Relaxed structures from a DFT study of P on As's site at the Ga core of the perfect 60° dislocation in GaAs (F-43m)

They can include metastable forms and reference structures, such as a clean host or a free molecule. Learned potentials proposed many of the starting structures, and made any amorphous part.

The defect in the dipole's cell (As287Ga288P, charge -2), relaxed in r2SCAN:
576
Lattice="18.9511 -19.7375 -0.8986 22.6495 19.7375 0.508 0 0 16.0337" pbc="T T T"
As 24.829 -0.429 -0.236
As 23.014 -3.708 0.006
Ga 18.336 -2.879 -0.003
Ga 25.319 -2.867 0.005
Ga 23.182 -6.169 0.137
As 16.1 -3.753 0.085
As 20.646 -16.859 0.206
Ga 23.024 -16.025 0.204
As 23.19 -13.558 0.233
As 25.608 -10.273 0.227
Ga 20.927 -9.451 0.219
As 20.874 -6.991 0.159
As 27.959 -6.913 0.201
Ga 16.267 -6.193 0.221
As 30.338 -3.412 0.161
Ga 16.12 -16.035 0.263
As 16.275 -13.58 0.323
Ga 25.554 -12.763 0.251
Ga 18.578 -12.74 0.262
As 18.623 -10.284 0.263
Ga 27.953 -9.431 0.27
Ga 30.298 -5.965 0.274
Ga 14.067 -9.482 0.384
As 14.011 -7.059 0.388
Ga 11.645 -3.019 0.414
As 11.139 -0.645 0.384
As 11.784 -10.292 0.511
Ga 32.873 -2.733 0.496
Ga 9.474 -6.37 0.621
As 7.161 -7.05 0.727
As 9.471 -3.987 0.745
As 40.434 -0.435 0.66
As 33.519 -0.316 0.712
Ga 35.921 0.441 0.671
As 36.464 2.866 0.832
Ga 5.168 -2.854 0.878
Ga 1.199 0.443 1.046
Ga 32.129 3.962 1.009
Ga 34.44 7.038 0.96
As 5.709 -0.439 1.072
Ga 8.133 0.333 1.068
As 8.822 2.744 1.136
As 32.127 6.354 1.064
As 29.891 3.118 1.168
Ga 29.813 10.279 1.167
Ga 11.359 3.453 1.275
As 11.317 6.004 1.254
Ga 13.651 6.929 1.337
Ga 27.561 7.078 1.255
As 13.658 9.45 1.28
As 27.521 9.498 1.267
Ga 25.33 13.592 1.346
Ga 25.457 3.73 1.409
As 18.407 6.151 1.415
As 25.317 6.18 1.356
Ga 20.713 6.981 1.411
As 20.671 9.443 1.383
Ga 16.002 10.275 1.355
Ga 22.974 10.281 1.357
As 23.028 12.738 1.385
As 16.064 12.762 1.357
Ga 18.423 13.559 1.401
As 25.502 16.043 1.423
As 14.446 -0.541 1.549
As 16.256 2.836 1.472
As 23.216 2.86 1.509
Ga 18.559 3.686 1.499
As 18.625 16.022 1.458
Ga 20.995 16.866 1.469
As 21.37 -0.439 1.748
Ga 16.676 0.388 1.672
Ga 23.629 0.421 1.731
As 28.272 -0.356 1.76
As 19.52 -3.715 2.022
Ga 21.797 -2.88 1.982
Ga 30.285 0.879 2
As 26.607 -3.652 2.05
Ga 14.933 -2.927 2.072
Ga 28.958 -2.759 2.11
Ga 19.535 -16.023 2.218
Ga 22.039 -12.733 2.238
As 22.093 -10.268 2.225
Ga 24.424 -9.451 2.222
As 17.42 -7.013 2.225
As 24.39 -6.976 2.157
Ga 19.699 -6.17 2.156
Ga 26.717 -6.129 2.182
As 17.201 -16.882 2.254
As 19.709 -13.564 2.259
Ga 15.178 -12.732 2.343
As 29.12 -10.313 2.293
Ga 17.482 -9.459 2.273
As 31.476 -6.877 2.309
As 15.198 -10.296 2.373
Ga 12.87 -6.265 2.41
As 12.75 -3.853 2.397
Ga 10.638 -9.523 2.539
Ga 33.854 -6.115 2.457
As 34.021 -3.636 2.504
As 10.613 -7.124 2.598
Ga 36.452 -2.862 2.569
As 36.982 -0.432 2.667
Ga 39.355 0.42 2.672
Ga 6.073 -6.206 2.756
Ga 8.461 -3.093 2.792
Ga 32.568 0.714 2.756
As 6.159 -3.775 2.857
Ga 35.456 3.78 2.858
As 35.537 6.206 2.942
As 2.274 -0.413 3.044
As 33.166 3.075 2.98
As 9.048 -0.726 3.095
Ga 4.649 0.438 3.075
As 5.205 2.865 3.104
Ga 7.652 3.622 3.137
Ga 30.993 7.114 3.093
As 30.964 9.516 3.149
Ga 28.765 3.908 3.189
As 7.761 6.113 3.161
As 28.713 6.318 3.243
Ga 10.141 6.896 3.237
As 12.673 2.707 3.316
Ga 12.488 10.332 3.264
Ga 26.393 10.309 3.287
As 26.425 12.745 3.333
Ga 13.149 0.24 3.434
As 26.601 2.913 3.425
Ga 14.991 3.639 3.434
As 14.88 6.124 3.364
As 21.885 6.159 3.419
Ga 17.207 6.967 3.406
Ga 24.165 7.002 3.365
As 17.181 9.443 3.367
As 24.114 9.453 3.353
Ga 19.509 10.264 3.387
As 19.572 12.729 3.401
Ga 21.9 13.566 3.399
Ga 24.431 16.892 3.442
As 19.771 2.857 3.527
Ga 22.046 3.701 3.5
As 22.098 16.023 3.462
As 17.902 -0.444 3.722
Ga 20.164 0.41 3.714
Ga 27.051 0.494 3.724
As 24.823 -0.43 3.779
As 23.017 -3.708 4.014
Ga 18.337 -2.878 4.005
Ga 25.324 -2.869 4.013
Ga 23.182 -6.17 4.146
As 16.1 -3.753 4.093
As 20.646 -16.859 4.214
Ga 23.024 -16.025 4.212
As 23.19 -13.559 4.241
As 25.607 -10.275 4.236
Ga 20.927 -9.451 4.227
As 20.874 -6.991 4.168
As 27.958 -6.918 4.21
Ga 16.267 -6.193 4.23
As 30.343 -3.432 4.184
Ga 16.122 -16.035 4.272
As 16.276 -13.58 4.332
Ga 25.554 -12.765 4.26
Ga 18.579 -12.74 4.271
As 18.623 -10.284 4.272
Ga 27.953 -9.434 4.279
Ga 30.301 -5.98 4.287
Ga 14.067 -9.481 4.393
As 14.011 -7.059 4.396
Ga 11.645 -3.019 4.423
As 11.139 -0.645 4.393
As 11.784 -10.291 4.52
Ga 32.877 -2.735 4.504
Ga 9.474 -6.369 4.63
As 7.161 -7.049 4.736
As 40.434 -0.435 4.666
As 33.516 -0.315 4.725
Ga 35.92 0.441 4.682
As 9.471 -3.987 4.753
As 36.465 2.867 4.841
Ga 5.168 -2.855 4.887
Ga 32.133 3.962 5.018
Ga 34.441 7.039 4.969
As 5.708 -0.44 5.08
Ga 8.132 0.333 5.076
Ga 1.199 0.443 5.054
As 8.822 2.743 5.144
As 32.129 6.354 5.073
As 29.896 3.114 5.178
Ga 29.814 10.281 5.176
Ga 11.359 3.453 5.283
As 11.317 6.004 5.262
Ga 13.651 6.929 5.345
Ga 27.561 7.08 5.264
As 13.658 9.45 5.288
As 27.521 9.5 5.276
Ga 25.452 3.739 5.426
As 18.408 6.151 5.423
As 25.315 6.186 5.368
Ga 20.714 6.981 5.419
As 20.671 9.443 5.391
Ga 16.002 10.274 5.363
Ga 22.975 10.279 5.366
As 23.028 12.737 5.393
As 16.065 12.761 5.365
Ga 18.423 13.559 5.409
Ga 25.329 13.592 5.354
As 25.502 16.043 5.431
As 16.257 2.836 5.48
As 23.215 2.86 5.52
Ga 18.56 3.685 5.508
As 18.625 16.022 5.466
Ga 20.995 16.866 5.477
As 14.448 -0.541 5.557
Ga 16.679 0.388 5.681
Ga 23.622 0.419 5.744
As 21.365 -0.44 5.76
As 28.273 -0.353 5.79
As 19.52 -3.715 6.03
Ga 21.798 -2.881 5.99
Ga 30.283 0.885 6.045
As 26.607 -3.653 6.06
Ga 14.933 -2.926 6.08
Ga 28.956 -2.76 6.125
Ga 19.536 -16.023 6.227
Ga 22.039 -12.734 6.246
As 22.093 -10.268 6.233
Ga 24.424 -9.452 6.23
As 17.42 -7.013 6.234
As 24.389 -6.977 6.165
Ga 19.699 -6.17 6.164
Ga 26.717 -6.131 6.19
As 17.202 -16.882 6.263
As 19.71 -13.564 6.267
As 29.12 -10.315 6.302
Ga 17.482 -9.459 6.282
As 31.477 -6.882 6.322
Ga 15.178 -12.731 6.352
As 15.198 -10.296 6.381
Ga 12.87 -6.265 6.419
As 12.751 -3.853 6.405
Ga 10.638 -9.522 6.548
Ga 33.855 -6.117 6.465
As 34.022 -3.638 6.512
As 10.614 -7.124 6.606
Ga 36.453 -2.863 6.577
As 36.986 -0.433 6.675
Ga 39.358 0.42 6.679
Ga 6.073 -6.206 6.765
Ga 8.461 -3.093 6.8
Ga 32.574 0.717 6.775
As 6.158 -3.775 6.865
Ga 35.459 3.781 6.867
As 33.169 3.079 6.99
As 35.538 6.207 6.951
As 9.048 -0.726 7.103
As 2.273 -0.413 7.052
Ga 4.649 0.438 7.083
As 5.205 2.864 7.112
Ga 7.652 3.621 7.145
Ga 30.993 7.114 7.102
Ga 28.767 3.907 7.198
As 7.761 6.113 7.169
Ga 10.14 6.895 7.246
As 30.964 9.516 7.157
As 12.674 2.708 7.324
As 28.714 6.317 7.252
Ga 12.489 10.329 7.273
Ga 26.393 10.31 7.296
As 26.425 12.745 7.341
Ga 13.149 0.24 7.441
As 26.602 2.912 7.436
Ga 14.991 3.639 7.442
As 14.879 6.125 7.372
As 21.885 6.159 7.429
Ga 17.207 6.967 7.414
Ga 24.165 7.003 7.378
As 17.181 9.443 7.376
As 24.114 9.454 7.363
Ga 19.509 10.264 7.395
As 19.572 12.729 7.41
Ga 21.899 13.566 7.407
As 19.771 2.857 7.537
Ga 22.045 3.701 7.51
As 22.098 16.024 7.471
Ga 24.431 16.892 7.451
As 17.902 -0.444 7.732
Ga 20.165 0.411 7.727
As 24.822 -0.431 7.791
Ga 27.049 0.495 7.754
As 23.016 -3.708 8.023
Ga 18.337 -2.878 8.013
Ga 25.324 -2.869 8.024
As 16.1 -3.753 8.101
As 20.646 -16.859 8.223
Ga 23.024 -16.025 8.221
As 23.19 -13.559 8.25
As 25.607 -10.275 8.244
Ga 20.927 -9.451 8.236
As 20.874 -6.991 8.176
As 27.958 -6.918 8.219
Ga 16.267 -6.193 8.238
Ga 23.182 -6.17 8.154
As 30.343 -3.431 8.194
Ga 16.123 -16.034 8.281
As 16.277 -13.58 8.341
Ga 25.554 -12.764 8.268
Ga 18.579 -12.74 8.28
As 18.623 -10.284 8.281
Ga 27.953 -9.434 8.287
Ga 30.301 -5.979 8.297
Ga 14.067 -9.482 8.401
As 14.011 -7.059 8.405
Ga 11.645 -3.019 8.431
As 11.139 -0.645 8.4
As 11.784 -10.292 8.528
Ga 32.879 -2.737 8.512
Ga 9.474 -6.37 8.638
As 7.161 -7.05 8.745
As 40.434 -0.435 8.676
As 33.528 -0.319 8.735
Ga 35.928 0.441 8.691
As 9.471 -3.987 8.762
As 36.467 2.867 8.85
Ga 5.168 -2.854 8.895
Ga 32.131 3.962 9.027
Ga 34.441 7.038 8.978
As 5.708 -0.439 9.089
Ga 8.132 0.333 9.085
Ga 1.199 0.443 9.062
As 32.128 6.354 9.082
As 8.822 2.744 9.153
As 29.895 3.112 9.188
Ga 29.813 10.279 9.185
Ga 11.359 3.453 9.291
As 11.317 6.005 9.271
Ga 27.561 7.079 9.273
As 13.657 9.451 9.299
As 27.521 9.499 9.284
Ga 25.456 3.732 9.441
As 18.407 6.151 9.432
As 25.316 6.182 9.379
Ga 13.651 6.93 9.354
Ga 20.713 6.981 9.428
As 20.671 9.443 9.399
Ga 16.002 10.275 9.372
Ga 22.974 10.281 9.374
As 23.028 12.738 9.401
As 16.064 12.761 9.375
Ga 18.422 13.559 9.417
Ga 25.329 13.592 9.362
As 25.502 16.043 9.439
As 16.256 2.836 9.488
As 23.216 2.86 9.53
Ga 18.558 3.686 9.516
As 18.625 16.022 9.475
Ga 20.995 16.866 9.486
As 14.446 -0.542 9.565
Ga 16.676 0.388 9.688
As 21.371 -0.439 9.772
As 28.273 -0.352 9.821
Ga 23.631 0.421 9.759
As 19.52 -3.715 10.038
Ga 21.796 -2.88 9.998
Ga 30.287 0.881 10.049
As 26.607 -3.651 10.07
Ga 14.932 -2.927 10.088
Ga 28.958 -2.756 10.135
Ga 19.536 -16.023 10.236
As 22.093 -10.268 10.242
Ga 24.424 -9.451 10.239
As 17.42 -7.013 10.242
As 24.389 -6.976 10.174
Ga 19.699 -6.169 10.173
Ga 26.716 -6.128 10.198
As 17.202 -16.882 10.272
As 19.71 -13.564 10.276
Ga 22.04 -12.733 10.255
As 29.12 -10.312 10.311
Ga 17.482 -9.459 10.29
As 31.474 -6.874 10.336
Ga 15.178 -12.732 10.36
As 15.198 -10.296 10.39
Ga 12.87 -6.265 10.427
As 12.75 -3.853 10.414
Ga 33.854 -6.115 10.475
As 34.021 -3.636 10.524
Ga 10.638 -9.523 10.556
As 10.613 -7.124 10.615
Ga 36.453 -2.862 10.587
As 36.986 -0.433 10.687
Ga 39.358 0.42 10.69
Ga 6.073 -6.205 10.773
Ga 8.461 -3.093 10.809
Ga 32.577 0.714 10.777
As 6.159 -3.774 10.873
Ga 35.459 3.781 10.875
As 33.169 3.076 10.996
As 35.537 6.206 10.959
As 9.048 -0.726 11.111
As 2.274 -0.413 11.061
Ga 4.649 0.439 11.091
As 5.205 2.865 11.121
Ga 30.992 7.112 11.111
Ga 7.653 3.622 11.154
Ga 28.761 3.905 11.206
As 7.761 6.114 11.178
As 30.964 9.515 11.166
As 12.673 2.708 11.332
As 28.713 6.315 11.261
Ga 10.141 6.897 11.255
Ga 12.487 10.334 11.284
Ga 26.393 10.31 11.304
As 26.425 12.746 11.35
Ga 13.149 0.24 11.45
As 14.88 6.124 11.381
As 21.884 6.159 11.437
Ga 17.207 6.967 11.423
Ga 24.163 7.005 11.384
As 17.181 9.444 11.384
As 24.113 9.456 11.37
Ga 19.509 10.264 11.403
As 19.572 12.729 11.418
Ga 21.899 13.566 11.415
As 19.769 2.857 11.544
As 26.606 2.892 11.45
Ga 14.991 3.639 11.451
Ga 22.044 3.701 11.519
As 22.098 16.024 11.479
Ga 24.431 16.893 11.459
As 17.898 -0.445 11.739
Ga 20.159 0.41 11.732
As 24.836 -0.426 11.808
Ga 27.083 0.471 11.819
As 23.014 -3.707 12.03
Ga 18.336 -2.879 12.022
Ga 25.319 -2.865 12.031
As 16.099 -3.754 12.11
As 20.647 -16.859 12.231
Ga 23.025 -16.025 12.23
Ga 20.928 -9.451 12.244
As 20.874 -6.991 12.185
As 27.958 -6.913 12.228
Ga 16.266 -6.194 12.247
Ga 23.182 -6.169 12.163
As 30.335 -3.408 12.211
Ga 16.122 -16.034 12.29
As 16.276 -13.58 12.349
As 23.19 -13.558 12.258
Ga 25.554 -12.763 12.277
Ga 18.579 -12.74 12.288
As 18.623 -10.284 12.289
As 25.607 -10.273 12.253
Ga 27.953 -9.431 12.297
Ga 30.295 -5.964 12.312
Ga 14.065 -9.484 12.41
As 14.01 -7.061 12.413
Ga 11.645 -3.018 12.439
As 11.139 -0.645 12.409
As 11.782 -10.296 12.536
Ga 32.875 -2.729 12.521
Ga 9.474 -6.369 12.646
As 40.435 -0.435 12.684
As 33.52 -0.313 12.747
Ga 35.923 0.441 12.701
As 7.161 -7.049 12.753
As 9.471 -3.987 12.77
Ga 5.168 -2.854 12.903
As 36.465 2.866 12.858
Ga 32.125 3.95 13.034
Ga 34.436 7.033 12.986
As 5.709 -0.439 13.097
Ga 8.133 0.333 13.093
Ga 1.2 0.443 13.071
As 32.123 6.345 13.09
As 8.822 2.744 13.162
As 29.888 3.096 13.193
Ga 29.813 10.28 13.193
Ga 11.359 3.453 13.3
As 11.317 6.005 13.279
Ga 27.56 7.081 13.28
As 13.658 9.45 13.306
As 27.52 9.5 13.292
Ga 25.455 3.738 13.438
As 18.407 6.151 13.44
As 25.314 6.186 13.384
Ga 13.651 6.929 13.362
Ga 20.713 6.982 13.436
As 20.67 9.443 13.408
Ga 16.002 10.275 13.38
Ga 22.974 10.281 13.383
As 23.028 12.738 13.41
As 16.065 12.761 13.383
Ga 18.423 13.559 13.426
Ga 25.329 13.592 13.371
As 25.502 16.043 13.448
As 16.256 2.836 13.497
As 23.216 2.86 13.536
Ga 18.558 3.686 13.525
As 18.625 16.022 13.484
Ga 20.995 16.866 13.494
As 14.446 -0.542 13.574
Ga 16.676 0.388 13.697
As 21.36 -0.441 13.776
P 28.28 -0.331 13.822
Ga 23.616 0.417 13.76
As 19.518 -3.716 14.047
Ga 21.795 -2.881 14.006
Ga 30.242 0.848 14.033
As 26.607 -3.634 14.075
Ga 14.932 -2.927 14.097
Ga 28.932 -2.679 14.131
Ga 19.536 -16.022 14.244
Ga 24.427 -9.445 14.247
As 24.395 -6.968 14.182
Ga 19.698 -6.171 14.181
Ga 26.723 -6.117 14.207
As 17.202 -16.881 14.28
As 19.711 -13.563 14.284
Ga 22.041 -12.731 14.263
As 22.095 -10.265 14.25
As 29.12 -10.313 14.319
Ga 17.48 -9.461 14.298
As 17.419 -7.014 14.251
As 31.477 -6.878 14.338
Ga 15.174 -12.736 14.368
As 15.196 -10.299 14.398
Ga 12.87 -6.265 14.435
As 12.75 -3.853 14.422
Ga 33.855 -6.114 14.482
As 34.02 -3.635 14.53
Ga 10.638 -9.523 14.564
As 10.613 -7.124 14.623
Ga 36.452 -2.862 14.595
As 36.988 -0.433 14.693
Ga 39.359 0.42 14.697
Ga 6.073 -6.205 14.782
Ga 8.461 -3.093 14.817
Ga 32.538 0.703 14.784
As 6.159 -3.774 14.882
Ga 35.448 3.772 14.883
As 33.155 3.064 15.006
As 35.533 6.2 14.967
As 9.048 -0.726 15.12
As 2.273 -0.413 15.069
Ga 4.649 0.438 15.1
As 5.205 2.865 15.129
Ga 30.992 7.112 15.118
Ga 7.653 3.622 15.162
Ga 28.765 3.906 15.209
As 7.761 6.113 15.186
As 30.964 9.515 15.174
As 12.673 2.707 15.341
As 28.712 6.316 15.267
Ga 10.141 6.896 15.263
Ga 12.488 10.332 15.29
Ga 26.393 10.31 15.312
As 26.605 2.899 15.441
As 14.88 6.124 15.389
As 21.884 6.159 15.445
Ga 17.207 6.967 15.431
Ga 24.164 7.005 15.393
As 17.181 9.443 15.393
As 24.114 9.455 15.379
Ga 19.509 10.264 15.412
As 19.572 12.729 15.427
As 26.425 12.745 15.358
Ga 21.899 13.566 15.424
Ga 13.149 0.239 15.459
Ga 14.991 3.639 15.459
Ga 22.044 3.702 15.524
As 22.098 16.024 15.488
Ga 24.431 16.893 15.468
As 19.769 2.857 15.553
As 17.899 -0.445 15.748
Ga 20.16 0.41 15.742
Ga 27.069 0.473 15.711
